Si2 W1 (I4/mmm, #139), carbon interstitial defect (C_i), additional low-energy C_i geometry, neighbours W ×2 and Si ×4, nearest pristine-lattice W site at 1.61 Å by r2SCAN+rVV10 on rescaled r2SCAN geometries (remark: not checked against measurements) → relative energy (above r2SCAN's most stable site, which has C next to 3 Si and 2 W; without zero-point energy) 0.03 eV
N1 Ta1 (P-62m, #189), carbon interstitial defect (C_i), another low site, C takes a site of N and pushes that atom out, C next to 5 Ta, host N displaced off the lattice sites, 0.02 Å from the nearest ideal N site, displaced host atom 3.9 Å away by DFT-r2SCAN (remark: not checked against measurements; the lowest interstitial has a host atom off its site, which may take a high barrier to reach) → relative energy (above r2SCAN's most stable site, which has C next to 5 Ta, host N displaced off the lattice sites; without zero-point energy) 0.04 eV